Task: estimate the hybrid DFT (HSE06) result for SrCa2As2 (P-3m1) (+2.4% biaxial strain in the (0001) plane).
Answer: computed lowest direct band-gap energy E_dir 2.102 eV